First-principles data

DFT-HSE06 gives a thin (11-20)-oriented layer of AuBaSn (about 12 Å thick, with Pb for the outermost Sn) a vacuum work function of 3.55 eV.